Calculated properties

At the r2SCAN level, InAuO (Cmme) (at 6 GPa) shows a mean atomic volume of 18.1 Å^3/atom.

According to r2SCAN, CaCdGeSe3 (P-6, hexagonal) has a mean atomic volume of 26.5 Å^3/atom.